Simulation summary

Compound; Symmetry; Case; Functional; Remark; Result
Ta; Im-3m; free-standing 0.7 nm thick (110) film, 3 atomic layers, with 6.5 Cl atoms/nm² adsorbed in an ordered layer on the top face; RPBE on rescaled r²SCAN geometries; -; electronic density of states D(E_F) per atom of the conducting material 1.23 states/(eV atom)
AlI4(a) → AlI3(a) + I(a) on Al3Sc(111)-Al/Sc; -; -; r²SCAN+rVV10//rev-vdW-DF2; this method puts whole depositions too far uphill; ΔE_rxn (species adsorbed separately) -1.05 eV
CH3 adsorbate on Ir(111); -; -; rev-vdW-DF2; this method missed its lab check on binding energies; "ΔG of adsorption at 200 °C and a pressure of 10 Pa, harmonic adsorbate model -1.03 eV; ΔG of adsorption at 300 °C and a pressure of 10 Pa, harmonic adsorbate model -0.81 eV; ΔG of adsorption at 400 °C and a pressure of 10 Pa, harmonic adsorbate model -0.58 eV"
Pca2_1 ZrO2 (001) slab in vacuum (6 cation layers); -; polar axis c, with 2 × (O added as a peroxide) on each face per 27 Å² cell, faces named by its polarization as cut; r²SCAN+rVV10; "not checked against measurements; the film left that phase as it relaxed, and what it became depends on the search; rough"; energy of an S = 1 state with respect to the S = 0 state 3.1 eV